Compound & Symmetry & System & Functional & Remark & Result \\
\hline
C3W2Zr2 & R3m & substitutional vanadium impurity at the W site (site 1 of 2), 1 in 8 & DFT (r2SCAN) & doubtful: it includes the strain energy of another functional's geometry & ΔE_sub -0.65 eV \\
AlBP2 & - & 2D slab & DFT (PBEsol) & - & calculated band gap 1.64 eV \\